Computed values

compound; case; functional; Si 3p share of the orbital emptied by vertical ionization [%]; root-mean-square radius of the orbital emptied by vertical ionization [Å]
gaseous Si(NSi2H6); name: (disilylamido)silicon; ωB97M-V//ωB97X-D3(BJ); 92; 1.8